DFT results

* tetragonal TaV2Ga intermetallic (space group P4/mmm, tetragonal): PET-OMAD-S (machine-learned potential) mean atomic volume 14.5 Å³ per atom
* tetragonal MoFe8 intermetallic (space group I4/mmm, tetragonal): PET-OMat-S (machine-learned potential) frequency of the lowest Γ-point optical mode (negative values denote imaginary frequencies) 134.8 cm-1